monoclinic (P21/c) HfO2 with Al on 3.12% of the cation sites and P on 3.12% of the cation sites, stress-free, one quasi-random Hf30AlPO64 cell | HSE06 (remark: not checked against measurements) | shortest axis of the pseudocubic unit cell 5.114 Å | intermediate-length cell edge in the pseudocubic setting 5.135 Å | longest pseudocubic lattice constant 5.329 Å